Computed values

* isolated Au adatom on Re(0001): r2SCAN+rVV10 (remark: this method missed its lab check on barriers) hopping diffusion barrier in the easiest direction 0.232 eV